Computed values

Pd3Pb (Pm-3m) | PBE (remark: doubtful) | density of states within about 0.4 eV of the Fermi energy 0.281 states/eV per atom
Cs₂I₆Sn (Fm3̄m) | PBEsol (remark: doubtful: it includes the strain energy of another functional's geometry) | ΔEf -1.13 eV per atom
C₃Ta₂V (Immm), (010) surface plane, film thickness 6.5 Å | PBE | work function 3.82 eV
GeSiW (I4mm) | LDA | density of states within about 0.4 eV of the Fermi energy 0.205 states/eV per atom
ordered InSe₀.₆₂₅S₀.₃₇₅ (Pm), point defect S_Se⁰ (site 1 of 5), 32-site supercell, all Δμ = 0 relative to the elemental phases | PBE+D3 (remark: doubtful: it includes the strain energy of another functional's geometry) | E_form -0.19 eV
laurite (RuS₂), point defect I_S, substitution level 1/32 | r2SCAN | unit-cell parameter a 5.664 Å | mean dopant–neighbour distance over the 4 closest atoms 2.495 Å | change in average atomic volume 1.652 %
AlO₃Sc (C2/m), (001) surface plane, film thickness 11.5 Å | PBEsol | electron affinity χ 3.19 eV
InLi₅Tl (R3m), (112̄0) surface plane, film thickness 4.6 Å | LDA (remark: doubtful) | density of states within about 0.2 eV of the Fermi energy 0.511 states/eV per atom
γ-Si3N4 (Fd-3m) | PBEsol | unit-cell parameter a 7.746 Å [experiment: a = 7.8 Å (γ, powder, X-ray diffraction)]
Al₅InSe₃Te₃, two-dimensional crystal | LAK (remark: doubtful) | E_vac − E_VBM 5.94 eV
InGaAs2 (R3m), neutral As-on-In antisite (site 2 of 2), 32-atom cell | PBE | mean radial shift ⟨Δr⟩ of the defect's first neighbours (negative if inward) -0.027 Å | maximum host-atom displacement 0.052 Å
MoSiC2 (R3m), (11-20) surface, 6.2 Å film | PBE | work function 4.56 eV
β-AlNaO₂, (010) surface plane, film thickness 7.1 Å | HSE06@PBE | computed bandgap energy 4.60 eV
Na3AuS2 (R-3c), Mn substituting for Au, 1 in 4 | PBEsol | unit-cell parameter a 7.646 Å | c-axis lattice parameter 16.50 Å | mean dopant–neighbour distance over the 2 closest atoms 2.195 Å | change in average atomic volume 0.697 %
In₂N₄ScY (P4/mmm), point defect Y_Sc⁰, 32-site supercell, all Δμ = 0 relative to the elemental phases | TPSS (remark: doubtful: it includes the strain energy of another functional's geometry) | E_form 0.40 eV
Li, (110)-oriented film, thickness ~7 Å, Ca replacing the outermost Li atoms | r2SCAN | density of states within about 0.2 eV of the Fermi energy 1.392 states/eV per atom
AuS₂Y (P3m1), (112̄0) surface plane, film thickness 6.6 Å | PBE | slab thickness d between the centres of the outermost atoms 4.993 Å
AlN₄Sc₂Y (Pmm2) | r2SCAN+rVV10 (remark: doubtful: the cell and its end members may not have kept one structure) | enthalpy of mixing ΔH_mix from the Pmmm end members YSc₃N₄ and YAl₃N₄ 75.54 meV per atom
fergusonite NbO₄Y (C2/c) | PBE | computed bandgap energy 3.60 eV [experiment: optical gap 4.4 eV (luminescence excitation spectrum)]
GaAl3As3Bi (R3m), (11-20) surface, 8.3 Å film | PET-OMat-S (machine-learned potential) | E_surf 0.48 J/m²
TaNb2CN2 (Immm), (010) surface, 8.8 Å film | r2SCAN+rVV10 | work function 3.24 eV
C₃Ge₄Sn₃ (Cm) | PBEsol | unit-cell parameter a 6.413 Å | cell length b 3.707 Å | c-axis lattice parameter 15.86 Å | crystallographic density Dx 6.072 g/cm³ | mean distance to the closest neighbouring atom 2.183 Å | average distance between C and its 4 nearest neighbours 2.204 Å
BrClCuLi (P3m1), (112̄0) surface plane, film thickness 11.6 Å | HSE06 | computed direct band gap 4.040 eV
NbN, (10-10) film, about 8 Å thick, with Mo for the outermost Nb | PW91 | density of states within about 0.2 eV of the Fermi energy 0.512 states/eV per atom | spin polarization around the Fermi energy 36.60 % | largest atomic spin magnetic moment 0.727 μ_B
GaTe (R3m), two-dimensional crystal, 2-layer | HSE06@PBE (remark: doubtful) | electron affinity χ 3.77 eV
CoGa₂ (P4/mmm), (001) surface plane, film thickness 22.8 Å | vdW-DF-cx (remark: doubtful: it includes the strain energy of another functional's geometry) | E_surf 1.40 J/m²
PdSeS (Pca21), (100) surface, 8.8 Å film | PBE | E_surf 0.40 J/m²
ordered Mg₀.₂₅Zn₀.₇₅O (P3m1), (112̄0) surface plane, film thickness 8.1 Å | PBEsol | E_vac − E_VBM 5.87 eV
ordered Bi₂S₁.₅Se₁.₅ (Pm) | rVV10 | cell volume per atom 27.8 A^3/atom
alpha-quartz GeO₂ | PBEsol | computed bandgap energy 3.54 eV [experiment: band gap 6.6 eV (hexagonal, quartz type)]
F₂Mg (Pa3̄), (001) surface plane, film thickness 10.0 Å | PBE | E_vac − E_VBM 8.22 eV
Ga₂Ta₃ (P4/mbm), point defect Si_Ga, 25% Si-doped | PBE | density of states within about 0.4 eV of the Fermi energy 0.322 states/eV per atom